r2SCAN+rVV10 gives SiMe2(NMe2)2 adsorbed on bare Cu(111) (molecularly adsorbed at 1.14 per nm²) a q_ads (Bader, net) of 0.01 e and a Δφ upon adsorption of -1.92 eV.

LAK on r2SCAN geometries predicts that an In atom (neighbours O at 2.14, 2.16, 2.20, 2.35 and 2.54 Å; nearest metal In at 3.05 Å; 2.26 Å from the defect) with the most spin in its sphere at an O vacancy (charge +1; the missing O was bonded to 4 In; nearest metals In at 2.2 Å, In at 2.3 Å, In at 2.3 Å, Ga at 3.3 Å and Ga at 3.6 Å) in amorphous In-Ga oxide (In:Ga = 1:2) (remark: a learned potential made the glass; it may ionize in a larger cell; this form is never the stable one in HSE06) has a s contribution to the local spin moment in the PAW sphere of 0.082 electrons, a n_p↑ − n_p↓ within the atomic PAW sphere of 0.035 electrons and a d-orbital spin population in the atom's PAW sphere of 0.009 electrons.